{"formula": "a 4-atom Mg cluster on bare rutile TiO2(110)", "case": "lowest heaped or upright form", "xc": "r²SCAN+rVV10", "remark": "depends on the slab's thickness", "shortest Mg-Mg distance within the cluster [Å]": 2.93, "shortest distance to a surface O atom [Å]": 1.95, "net Bader charge on the cluster [e]": 3.66, "net Hirshfeld spin moment on the cluster [μB]": 0.0, "adhesion energy against the free cluster frozen in this shape (positive if bound) [eV]": 7.75}
{"formula": "InP(110)-supported Mg_5 cluster (bare support)", "case": "lowest heaped or upright form", "xc": "r²SCAN+rVV10", "shortest Mg-Mg distance within the cluster [Å]": 2.89, "shortest distance to a surface P atom [Å]": 2.50, "net Hirshfeld spin moment on the cluster [μB]": 0.0, "adhesion energy against the free cluster frozen in this shape (positive if bound) [eV]": 6.79}
{"formula": "Mg_4 on the α-cristobalite SiO2(101) surface, surface F concentration 4.9 nm⁻²", "case": "lowest flat-lying form", "xc": "r²SCAN+rVV10", "remark": "the flat form may be barely stable, or a saddle; the flat form isn't level", "shortest Mg-Mg distance within the cluster [Å]": 3.19, "shortest distance to a surface F atom [Å]": 3.48, "net Bader charge on the cluster [e]": 0.18, "net Hirshfeld spin moment on the cluster [μB]": 0.0, "adhesion energy against the free cluster frozen in this shape (positive if bound) [eV]": 0.38}
{"formula": "a 4-atom Mg cluster on θ-TaN(0001), with a full layer of NH in the places of the next N", "case": "lowest flat-lying form", "xc": "PBEsol", "remark": "an idealized termination", "shortest Mg-Mg distance within the cluster [Å]": 2.91, "shortest distance to a surface N atom [Å]": 2.09, "net Bader charge on the cluster [e]": 4.37, "net Hirshfeld spin moment on the cluster [μB]": 0.0, "adhesion energy against the free cluster frozen in this shape (positive if bound) [eV]": 5.27}